Simulation summary

Task: estimate the HSE12 result for CmCl$_3$ in P6$_3$/m, No. 176.
Answer: net magnetization 1.75 μ_B/atom

Q: What does DFT-PBEsol give for the (11-20) surface of InZnVF6 in P312 (5.3 Å film)?
A: The net magnetization is 0.22 μ_B/atom.